Calculated properties

Pb<sub>2</sub>Hg<sub>4</sub>SSe<sub>5</sub> (space group P3m1) by WC (remark: doubtful: it includes the strain energy of another functional's geometry) => ΔE<sub>f</sub> -0.2 eV per atom
BaZrS<sub>4</sub> (space group C2/c) by PBEsol (remark: doubtful) => m<sub>h</sub>* (harmonic average over directions) 1.144 m₀
Cu<sub>2</sub>HgSiSe<sub>2</sub>Te<sub>2</sub> (space group Fmm2) by r2SCAN => atomic volume 25 Å³/atom
zincblende vanadium monosulfide by SevenNet-0 (machine-learned potential) => ΔE (vs. Pnma phase) 393.9 meV/atom
Hf<sub>3</sub>Ti<sub>2</sub>Se<sub>7</sub>Te<sub>3</sub> (space group P3m1) by rev-vdW-DF2 => atomic volume 25 Å³/atom
Mg<sub>3</sub>Cu<sub>2</sub>Pb<sub>2</sub>P<sub>4</sub> (space group P-3m1) by HSE06 => calculated energy band gap 0.0 eV
Ge<sub>4</sub>Zn<sub>2</sub>O<sub>4</sub>Br<sub>3</sub>Cl (space group P1), under 8 GPa pressure by r2SCANh => calculated minimum vertical band gap 3.026 eV
Ti<sub>5</sub>Cd<sub>3</sub> (space group Cmmm) by PET-MAD-S 1.6 (machine-learned potential) => lowest zone-center optical phonon frequency (negative if imaginary) 90.90 cm-1
Ta<sub>3</sub>Cr<sub>2</sub>Mo<sub>4</sub> (space group P-3m1), +2.25% strain along [1-100], no Poisson relaxation by optB88-vdW => density of states within about 0.2 eV of the Fermi energy 0.629 states/eV per atom
Au<sub>2</sub>InSeS<sub>2</sub> (space group Cc) by vdW-DF-cx (remark: doubtful: it includes the strain energy of another functional's geometry) => ΔE<sub>f</sub> -0.2 eV per atom
Pu<sub>2</sub>SOF<sub>2</sub> (space group P-4m2) by PBEsol => maximum local spin moment 4.467 μB
Rb<sub>4</sub>CuAgP<sub>2</sub> (space group Cm) by vdW-DF2 (remark: doubtful: it includes the strain energy of another functional's geometry) => total energy with respect to the C2/m configuration with 100% unlike-atom pairs 1.488 meV/atom
BaSr<sub>2</sub>CaMg<sub>4</sub>Co<sub>4</sub>Ga<sub>8</sub> (space group I4/mmm) by HSE06 => calculated energy band gap 0.0 eV
W<sub>2</sub>MoS<sub>4</sub>Te<sub>2</sub> (space group Cm) by HSE12s => calculated minimum vertical band gap 1.751 eV
In<sub>5</sub>SnSb<sub>2</sub>AsTe (space group P1) by MACE-MPA-0 (machine-learned potential) => ΔE<sub>f</sub> -0.1 eV per atom
AlB2-type CrB2 (space group P6/mmm), +2% biaxial strain in the (0001) plane by BLYP+SOC => calculated energy band gap 0.0 eV; vs lab value: unstrained CrB2 (P6/mmm): band gap 0 eV (a metal, no gap)
C<sub>4</sub>H<sub>12</sub>Br<sub>6</sub>O<sub>4</sub>Ta<sub>2</sub> (space group P-1), -4.5% biaxial strain parallel to (001) by r2SCAN+D3(BJ) => calculated minimum vertical band gap 2.818 eV
cubic perovskite lanthanum ferrite by HSE06 (remark: doubtful) => calculated energy band gap 1.2 eV
Ca<sub>3</sub>Fe<sub>2</sub>O<sub>5</sub>Br<sub>2</sub> (space group I4/mmm), -3% biaxial strain parallel to (001) by r2SCAN+D3(BJ) => atomic volume 15 Å³/atom
Mg<sub>2</sub>Ni<sub>3</sub>As (space group R-3m) by vdW-DF2 => density of states within about 0.2 eV of the Fermi energy 0.593 states/eV per atom
Ag<sub>2</sub>Au<sub>6</sub>InSb (space group C2) by PBEsol => atomic volume 18 Å³/atom
BaAgGa<sub>3</sub> (space group I4mm) by TM (remark: doubtful: the cell isn't fully relaxed) => calculated energy band gap 0.0 eV
C<sub>16</sub>H<sub>10</sub>HgN<sub>4</sub>O<sub>2</sub> (space group P-1) by rVV10 => m<sub>h</sub>* (harmonic average over directions) 1.660 m₀, arithmetic mean of the Voigt and Reuss shear moduli 7.47 GPa, VRH Young's modulus 19.77 GPa, Voigt-Reuss-Hill Poisson ratio ν<sub>VRH</sub> 0.324
DyCu2Ga2 (space group I4/mmm) by PET-OMat-S (machine-learned potential) => stiffness matrix element C44 26.75 GPa, Voigt-Reuss-Hill Poisson ratio ν<sub>VRH</sub> 0.367, polycrystalline longitudinal sound velocity 3.920 km s⁻¹, transverse wave speed c<sub>T</sub> in a polycrystalline solid 1.795 km s⁻¹, Debye characteristic temperature from elastic data 233.0 K